DFT results

Compound; Case; Method; Remark; Quadrupole coupling C_Q of ¹⁷O [MHz]; Field-gradient asymmetry η
a-InGaZnO4 at a low density of 5.24 g/cm³; "O atom (bonded to 2 In and 1 Ga; 2.83 Å from the defect) at an O vacancy holding one H (charge -1; as H on metal; the missing O was bonded to 2 In and 2 Zn; nearest metals Zn at 2.1 Å, In at 2.2 Å, In at 2.3 Å, Zn at 2.3 Å and Ga at 3.4 Å)"; r2SCAN meta-GGA; "such values missed their lab check; a learned potential made the glass; it may ionize in a larger cell; metals trap two of the electrons, and in HSE06 such forms are almost never as stable as charge +1"; 5.21; 0.10